DFT results

Mn2FeRhSi (P21) | DFT (r2SCAN) | mass density 7.33 g/cm^3 | E_hull (compound itself excluded from the hull) 79 meV per atom | cohesive energy (E_coh) 4.62 eV atom⁻¹ | density of states at the Fermi level 0.38 per eV per atom